First-principles data

Q: What does transition-state theory on rev-vdW-DF2//r²SCAN+rVV10 (no better than guessing on published processes) give for the initial uptake of RuO4 after the inhibitor trimethoxy(phenyl)silane (100 Pa; a layer with a one-molecule gap in each cell wherever it stays) on bare TiN(100) versus amorphous SiO2 with 4.1 OH per nm² (precursor at 10 Pa) (remark: this method missed its lab check on sticking probabilities; first steps on ideal surfaces, not a film's selectivity; one patch of a glass that a learned potential made; the limits are for a further step that takes 1 s or no time; the slab has a lower form; this approach missed its lab check on selectivity; uptake on TiN(100) may be too high)?
A: The lower limit of log10 of the uptake rate on TiN(100) over that on SiO2 at 150 °C is 12.2, the lower limit of log10 of the uptake rate on TiN(100) over that on SiO2 at 250 °C is 10.7, the lower limit of log10 of the uptake rate on TiN(100) over that on SiO2 at 350 °C is 9.6, the upper limit of log10 of the uptake rate on TiN(100) over that on SiO2 at 150 °C is 24.7, the upper limit of log10 of the uptake rate on TiN(100) over that on SiO2 at 250 °C is 23.1 and the upper limit of log10 of the uptake rate on TiN(100) over that on SiO2 at 350 °C is 21.9.